Relaxed structures from a DFT study of a 4-layer stack of GaSe in AbbA CaaC AbbA BaaB stacking; sites lettered from the bottom, anions in capitals

They can include metastable forms, forms that only their symmetry keeps from distorting, and reference structures, such as a clean host or a free molecule. Many lattices were held, and may come from another functional.

A free-standing sheet (8 Ga and 8 Se atoms), relaxed in r2SCAN+rVV10:
16
Lattice="3.2484 -1.8754 0 3.2484 1.8754 0 0 0 43" pbc="T T F"
Se 0 0 7.019
Ga 2.166 0 8.182
Ga 2.166 0 10.614
Se 0 0 11.777
Se 4.331 0 15.086
Ga 0 0 16.249
Ga 0 0 18.681
Se 4.331 0 19.844
Se 0 0 23.146
Ga 2.166 0 24.308
Ga 2.166 0 26.74
Se 0 0 27.903
Se 2.166 0 31.233
Ga 0 0 32.396
Ga 0 0 34.829
Se 2.166 0 35.992

A free-standing sheet (8 Ga and 8 Se atoms), relaxed in rev-vdW-DF2:
16
Lattice="3.2759 -1.8914 0 3.2759 1.8914 0 0 0 43" pbc="T T F"
Se 0 0 7.043
Ga 2.184 0 8.226
Ga 2.184 0 10.677
Se 0 0 11.86
Se 4.368 0 15.07
Ga 0 0 16.254
Ga 0 0 18.706
Se 4.368 0 19.89
Se 0 0 23.096
Ga 2.184 0 24.279
Ga 2.184 0 26.73
Se 0 0 27.914
Se 2.184 0 31.154
Ga 0 0 32.339
Ga 0 0 34.79
Se 2.184 0 35.972

A free-standing sheet (8 Ga and 8 Se atoms), relaxed in optB86b-vdW:
16
Lattice="3.2677 -1.8866 0 3.2677 1.8866 0 0 0 43" pbc="T T F"
Se 0 0 7.037
Ga 2.178 0 8.222
Ga 2.178 0 10.669
Se 0 0 11.855
Se 4.357 0 15.067
Ga 0 0 16.254
Ga 0 0 18.701
Se 4.357 0 19.887
Se 0 0 23.097
Ga 2.178 0 24.282
Ga 2.178 0 26.729
Se 0 0 27.916
Se 2.178 0 31.161
Ga 0 0 32.348
Ga 0 0 34.795
Se 2.178 0 35.98

A free-standing sheet (8 Ga and 8 Se atoms), relaxed in LDA:
16
Lattice="3.2099 -1.8532 0 3.2099 1.8532 0 0 0 43" pbc="T T F"
Se 0 0 7.358
Ga 2.14 0 8.525
Ga 2.14 0 10.93
Se 0 0 12.099
Se 4.28 0 15.195
Ga 0 0 16.365
Ga 0 0 18.77
Se 4.28 0 19.941
Se 0 0 23.036
Ga 2.14 0 24.205
Ga 2.14 0 26.61
Se 0 0 27.781
Se 2.14 0 30.924
Ga 0 0 32.095
Ga 0 0 34.499
Se 2.14 0 35.666
